Calculated properties

| compound | symmetry | case | functional | remark | result |
|---|---|---|---|---|---|
| gaseous TaCl5(thf) | - | name: pentachloro(tetrahydrofuran)tantalum | binary-encounter-Bethe (BEB) theory on Hartree-Fock orbitals with an ωB97M-V threshold | not checked against measurements; its ionization threshold is unsure; Hartree-Fock's electronic state may differ from DFT's | peak total electron-impact ionisation cross-section 29.1 Å²; electron energy at which the ionization cross section peaks 76 eV |
| Nd-doped wurtzite GaN with Nd on 4.17% of cation sites | - | zero stress, one Ga₄₆Nd₂N₄₈ special quasirandom structure (SQS) | LDA | not checked against measurements | piezoelectrically stiffened longitudinal sound velocity along the c axis 7.73 km/s |
| 4-layer WS₂ slab with the stacking sequence AbA CaC BcB CbC | - | anion positions in capital letters, lowest atomic plane first | LDA | not checked against measurements | atom-averaged electrostatic potential of layer 2 minus that of layer 1 (counting from the bottom) 91.1 mV; atom-averaged electrostatic potential of layer 3 minus that of layer 2 (counting from the bottom) 78.2 mV; atom-averaged electrostatic potential of layer 4 minus that of layer 3 (counting from the bottom) -12.2 mV |
| wurtzite gallium nitride | - | K substituting for Ga, N↑ − N↓ equivalent to 1 μB at q = -1 and 0 μB at q = -2 | r2SCAN + one-dimensional multiphonon theory with HSE06 coupling | such values missed their lab check badly, and real capture can be far faster | σ_n (direct multiphonon, 300 K, q = -1) 1.4e-19 cm² |
| amorphous InGaZnO4 | - | O atom (bonded to 1 In and 2 Ga; to 2 In and 2 Ga without the defect; 3.73 Å from the defect) at an O vacancy (charge +2; the missing O was bonded to 3 In and 1 Zn; nearest metals Zn at 1.7 Å, In at 2.2 Å, In at 2.3 Å, Ga at 3.1 Å and Ga at 3.3 Å) | r2SCAN | not checked against measurements; a learned potential made the glass; includes a lasting rearrangement of the glass; without the cell's charged background, about 0.2 eV higher per unit of positive charge; with the core hole its sign may differ | initial-state O 1s core-level shift (CLS) from the mean O binding energy in the defect-free film 0.40 eV; initial-state ΔBE(O 1s) vs. the same atom without the defect -0.21 eV |
| Bi-doped tetragonal (P42/nmc) ZrO₂ with Bi on 18.8% of cation sites and compensating vacancies on 4.69% of O sites | - | zero stress, one Zr₂₆Bi₆O₆₁ special quasirandom structure (SQS) | r2SCAN+rVV10 | not checked against measurements | smallest pseudocubic lattice constant 5.156 Å; length of the middle pseudocubic axis 5.178 Å; longest edge of the pseudocubic cell 5.218 Å |
| Ge(100)-(2×1) with 0.5 ML OH and 0.5 ML H (one of each on every dimer, OH all on one side of the row) | - | band of the C-H stretch of CH2 bonded to C and N (mixed with the symmetric C-H stretch of CH3 bonded to N; the lower in wavenumber of 2 such; one mode per cell) at the reacting site after the step O-H* + Hf(NEtMe)4 → O-Hf(NEtMe)3* + HNEtMe, in-plane cell area of 1.3 nm² | r2SCAN+rVV10 | the product may have lower forms | average bond length for the stretching mode 1.103 Å; Cartesian force constant of the bonded pair projected onto the bond axis 27.0 eV/Å²; relative weight of the specified vibration in the band 48 % |
| cleavage of the silicon–bromine bond by aqueous F⁻ on a halogen-etched silicon surface modeled as a SiH₂(SiH₃)–Br cluster | - | associative pathway, 3 additional explicit waters, etchant concentration 1 mol/L | ωB97M-V/SMD//B3LYP-D4 | this method missed its lab check; no saddle was found, so a constrained structure stands in for it | relative electronic energy of TS1 (Si–F bond forming, separated reactants = 0) -24.2 kJ/mol; electronic energy of TS2 (Si-Br bond cleavage) relative to the separated reactants -75.3 kJ/mol |
| nonpolar Pbcn phase of Hf₀.₅Zr₀.₅O₂ with 12.5% cation-site Al and 6.25% anion-site F substitution | - | zero stress, one Hf₁₄Zr₁₄Al₄O₆₀F₄ special quasirandom structure (SQS) | r2SCAN | not checked against measurements | smallest pseudocubic lattice constant 4.959 Å; length of the middle pseudocubic axis 5.121 Å; longest edge of the pseudocubic cell 5.378 Å |
| CH₂-bridged OSG (SiCOH) with CH₂ at 25% of the bridging sites (modeled as Si₃₂C₁₆O₄₈H₃₂) | - | reaction Si-O + NH3 → Si-NH2 + H-O of one molecule with one Si-O bond, one 1.62 Å bond taken as typical, in a 144° Si–O–Si linkage with 4 O on the attacked Si and 2 Si on the leaving-group O, once the product has formed | r2SCAN+rVV10 | the glass is a bond-switching model | Bader charge on the attacked Si atom 3.24 e; partial charge (Bader) on the leaving O -1.51 e; Bader charge of the nitrogen from the molecule -1.60 e; Bader charge q(H) of the transferred atom 0.68 e |
| fcc Rh symmetric tilt Σ5 (310)/[001] GB with Co solute | - | areal solute density 1/0.91 nm⁻² | r2SCAN | only its sign was checked against measurements | Rice-Wang embrittlement energy per solute atom, signed negative for embrittlers and positive for cohesion enhancers, solute at its lowest-energy site on either fracture surface -0.27 eV; ΔW_sep per unit area with the solute on its preferred fracture surface, at the most stable site -0.05 J/m² |
| diamond cubic silicon | - | substitutional Ti, charge -1, spin 1/2, about D2d symmetry, nucleus: Ti with 4 Si at 2.50 Å, part of the defect and with the most spin | HSE06 | transition-metal guests' couplings missed their lab check; sensitive to the k-mesh; much of the isotropic part may be the PAW potential's error; the orbital term is left out, and may be large | smallest-magnitude principal value of the ⁴⁷Ti hyperfine tensor 5.65 MHz; ⁴⁷Ti hyperfine matrix eigenvalue with the second-largest absolute value 5.65 MHz; principal value of A(⁴⁷Ti) with the largest magnitude 39.4 MHz; a_iso^core(⁴⁷Ti) 46.0 MHz |
| gaseous GeHEt | - | name: ethylhydridogermanium | ωB97X-D3(BJ) | - | charge on the Ge atom from Hirshfeld population analysis (HPA) 0.23 e; partial charge (Hirshfeld) of the lone H on central Ge -0.11 e; total Hirshfeld charge of the C₂H₅ ligand -0.13 e |
| zinc-blende indium phosphide | F4̄3m | P–Si complex (P(In)–Si(In)), charge +1, Cs symmetry, local vibrational mode: the 7th highest of 10 found about its light atoms, in a phonon gap | r2SCAN | the defect has a further local mode, which wasn't calculated; further local modes may be missing | fraction of the mode's kinetic energy on a P atom 2.21 Å from the defect's Si atom 0.33; kinetic energy distribution (KED) fraction for the P atom in the defect 0.21; fraction of the mode's kinetic energy on a P atom 2.29 Å from the defect's Si atom 0.08; kinetic energy distribution (KED) fraction for the Si atom in the defect 0.07; fraction of the mode's kinetic energy on one P atom 2.27 Å from the defect P atom 0.04; fractional contribution to the mode's kinetic energy from one P neighbor 2.29 Å from the defect P (top contributor of 2 such neighbors) 0.03 |
| single gas-phase pair of neutral Mn and Pd atoms | - | lowest electronic state found, head-on collision, vs. center-of-mass energy | scalar-relativistic ωB97M-V | not checked against measurements | closest-approach distance at 1000 eV 0.602 Å; closest-approach distance at 3000 eV 0.4227 Å |
| surface reaction CH₃OH* + O* ⟶ CH₃O* + OH* on the Mo(321) slab | - | - | harmonic transition-state theory on optB88-vdW//rev-vdW-DF2 | the same calculation in rev-vdW-DF2 missed its lab check on barriers; no saddle was found on the path | log₁₀(k_−1/s⁻¹), reverse step, per site with θ = 1 for each reacting adsorbate, T = 300 °C 4.1 |